Calculated properties

a fit to the RPA's screening (on r²SCAN's bands) run on chalcopyrite MgSiP2 finished: screening parameter μ = 1.20 Å⁻¹
HSEsol run on wurtzite-stannite Cu2CdGeS4 finished: formation energy per atom = -0.55 eV atom⁻¹
perturbation theory (r²SCAN) run on InGeTe3 in R-3, temperature: 600, bands: hse06, carriers: electrons, doping: 19 finished: ε∞ (AMSET input) = 11.8
r²SCAN+U run on GaVF6 in R-3 finished: formation energy per atom = -3.06 eV atom⁻¹
r²SCAN+rVV10 run on Ca3MoO6 in P2_1/c finished: volume = 12.6 Å³ per atom
DFT (r2SCAN) run on DyZn5 in P6/mmm, (10-11) surface finished: work function φ = 4.31 eV
DFT (r2SCAN) run on KNi4P2 in Cmmm finished: formation energy per atom = -0.41 eV atom⁻¹
Boltzmann equation in r²SCAN run on MgAlCrO4 spinel in Imma finished: ratio of coherence conductivity κc to total lattice thermal conductivity κL at 300 K (BTE with the r2SCAN functional) = 1.03 %, mean phonon Γ/ω (r2SCAN, 300 K) = 0.6 %
DFT (r2SCAN) run on DyNiAl in P-62m, (11-21) slab, spin-paired calculation finished: surface energy = 1.42 J/m2
phonons at Γ and the response to a field (r²SCAN+rVV10) run on Sr5As2P6 in C2/m, temperature: 600, bands: hse06, carriers: holes, doping: 19 finished: static dielectric constant εs (AMSET input) = 16.2, effective polar phonon energy = 27 meV
r²SCAN+rVV10 run on CuGa3As2Se2 in P-4m2 finished: formation energy per atom = -0.49 eV atom⁻¹
DFT (r2SCAN) run on La3Ni2B2N3 in I4/mmm finished: r2SCAN pairing gap variation over the Fermi surface, with spin-orbit correction if any = 69 %, clean-limit London penetration depth (r2SCAN, with any spin-orbit correction) = 57 nm, clean-limit coherence length (r2SCAN, with any SOC correction) = 360 nm, electron–phonon coupling constant times mean square phonon energy (r2SCAN, including any spin–orbit correction) = 651 meV², logarithmic average phonon frequency ω_log in r2SCAN, including any spin-orbit correction = 26.7 meV